First-principles data

At the r²SCAN level, ordered Al0.25Ga0.75O (P1) shows a mean distance from Al to its 3 nearest neighbours of 1.778 Å.
According to r²SCAN, CaLaAlGaSi2 (C2/m) has a mean distance from Al to its 3 nearest neighbours of 2.416 Å and a mean distance from Ga to its 3 nearest neighbours of 2.413 Å.